Computed values

BSO4F (R3), gap: G0W0 by the Bethe-Salpeter equation (on r2SCAN's bands) => E<sub>b</sub>^BSE (lowest singlet exciton) 2.534 eV, energy offset ΔE of the lowest optically bright exciton from the lowest singlet state 0.000 meV, energy of the first non-dark singlet exciton relative to the lowest singlet 0.000 meV, total oscillator strength f<sub>tot</sub> of the first bright exciton 0.64 per nm³, polarization-maximized oscillator strength of the lowest bright excitonic transition 1.0 per nm³, singlet–triplet energy gap ΔE<sub>ST</sub> 714.9 meV
Nb<sub>4</sub>ScTe<sub>4</sub> (I4/m), (100) face by r2SCAN+rVV10 => electron work function 4.2 eV
α-germanium(II) telluride (R3m), temperature: 900, bands: hse06, carriers: electrons, doping: 19 by strained cells' levels (r2SCAN, without spin-orbit coupling) => deformation potential constant E<sub>1</sub> for electrons 2.7 eV
AlSi<sub>2</sub>As (R3m), (11-26) face by r2SCAN => surface energy per unit area 1.1 J m⁻²
FeK<sub>2</sub>GeO<sub>4</sub> (I-4) by r2SCAN+U => maximum atomic magnetic moment μ<sub>max</sub> 3.36 μB, μ_0M_s 0.00 T, energy of the lowest non-ferromagnetic order relative to the ferromagnetic state -1 meV per magnetic atom
tetragonal palladium monosulfide by Boltzmann equation in r2SCAN => relative coherence contribution to the lattice thermal conductivity at room temperature (BTE, r2SCAN) 0.68 %, r2SCAN Boltzmann-transport lattice thermal conductivity anisotropy (highest/lowest direction) at room temperature 1.31, minimum principal component of κ<sub>ph</sub>(300 K) from the BTE at the r²SCAN level 18.49 W m-1 K-1, average phonon linewidth-to-frequency ratio at room temperature from the Boltzmann transport equation with r2SCAN 0.34 %, average κ<sub>L</sub> (r2SCAN, 300 K) 22.36 W m-1 K-1
VAuCuCsTe<sub>4</sub> (Pna2<sub>1</sub>) by r2SCAN+rVV10 => shear modulus μ 12 GPa, Young's modulus 31 GPa
V<sub>2</sub>SiO<sub>5</sub> (P-1) by r2SCAN (remark: the magnetic order is undecided) => maximum atomic magnetic moment μ<sub>max</sub> 1.47 μB, μ_0M_s 0.00 T, energy of the lowest non-ferromagnetic order relative to the ferromagnetic state -33 meV per magnetic atom